formula	space group	case	functional	remark	result
RhSi	P213	random distribution of Si on the Rh sublattice, 12% of Rh sites, equivalent to 6.2 per 100 total lattice sites	r2SCAN on PBEsol geometries	the lattice partly rebuilt itself on relaxing; a cell changed shape, which a film might not allow; not fully relaxed	DOS at E_F 0.29 states/(eV atom)
beta-Si3N4	P63/m	P on N's site, 6h N site, neutral, P relaxed off the site	DFT (r2SCAN)	-	on-site IFC of P (softest axis) 8.6 eV/Å²; intermediate principal on-site spring constant k_mid of phosphorus 26.5 eV/Å²; largest eigenvalue of the on-site force-constant matrix of P 37.4 eV/Å²